First-principles data

* WH (space group P63/mmc): LDA V/N 8.6 A^3/atom
* MoV₂Te₆ (space group C2/m, monoclinic), -1.5% uniaxial strain along [010]: HSE06+D3(BJ) V/N 22.4 A^3/atom
* Zn₃MgS₃Se (space group Amm2, orthorhombic), -2% biaxial strain in the (001) plane: PBEsol lowest zone-centre optic mode frequency (negative when imaginary) 59.53 1/cm, mean electronic dielectric constant ε∞ 5.872, n∞ (orientational average) 2.423
* PtGe₂ (space group Pnnm, orthorhombic): PBEsol lowest zone-centre optic mode frequency (negative when imaginary) 73.05 1/cm
* Ga3AlN3P (space group P3m1): HSE06 density of states within about 0.2 eV of the Fermi energy 0.030 states/eV per atom
* CoPd3 (space group P4/mmm), +2% biaxial strain in the (001) plane: SOGGA (remark: without LO-TO splitting) ω_max(Γ) 250 1/cm
* AlIr₂ZrCa (space group I4̄m2, tetragonal): LDA density of states within about 0.2 eV of the Fermi energy 0.511 states/eV per atom
* Ag₃HfS₄ (space group P4̄3m, cubic): HSE06 (remark: without LO-TO splitting) ω_max(Γ) 377 1/cm
* Au₈SF₆ (space group R3̄, rhombohedral): PBEsol lowest zone-centre optic mode frequency (negative when imaginary) 12.27 1/cm
* hcp Mg (space group P6₃/mmc, hexagonal), -3.6% uniaxial strain along [11-20], other dimensions held: AM05 density of states within about 0.2 eV of the Fermi energy 0.393 states/eV per atom, average electron speed at the Fermi level 9.211 10⁵ m/s, direction-averaged Drude plasma frequency 7.596 eV, orientation-averaged ρλ product 9.666 10⁻¹⁶ Ω m², uniaxial stress (+ tensile, − compressive) -2.518 GPa
* In₂ICl (space group C2/m, monoclinic): MACE-MPA-0 (machine-learned potential) (remark: doubtful: it relaxed to a cell whose proportions differ from the given one's by over 8%) bulk elastic modulus 6 GPa
* MgZnTe2 (space group P-4m2): AM05 computed direct band gap 1.669 eV